{"compound": "Ta4GeC2Sb2", "space_group": "P-6m2", "method": "DFT (r2SCAN)", "density [g/cm^3]": 11.00, "E_compound − E_competing phases [meV/atom]": 55, "cohesive energy [eV/atom]": 6.65, "density of states at the Fermi level [per eV per atom]": 0.33}
{"compound": "LaTh3CN3", "space_group": "Pm-3m", "method": "hybrid DFT (HSE06)", "mean atomic volume [A^3/atom]": 17.9}